DFT results

r2SCAN+rVV10 run on H-covered Si(110), reaction SiH4(g) + H* → SiH3* + H2(g) (exchange with a surface group; the molecule's Si atom gives one of its own H atoms to the leaving group, and takes the surface's) at a surface Si atom, 1.25 nm² cell (remark: not checked against measurements) finished: activation barrier from the adsorbed state = 2.34 eV, transition-state energy relative to the separated reactants = 2.21 eV, Ea,rev (from adsorbed products) = 2.30 eV, effective energy barrier including the desorption step (largest climb from any state to any later state) = 2.34 eV
r2SCAN+rVV10 run on (101) face of low cristobalite (SiO2) bearing 4.9 F atoms per nm², etch step (*O)SiF3 + CF2(g) → SiF3-CF2-*O (CF2 inserting into the Si-O back bond; once the site has reacted with 2 HF), in-plane cell area of 1.63 nm² (remark: this method missed its lab check on barriers) finished: energy barrier from the adsorbed reactants to the transition state = 0.80 eV, transition-state energy relative to the separated reactants = 0.29 eV, Ea,rev = 1.30 eV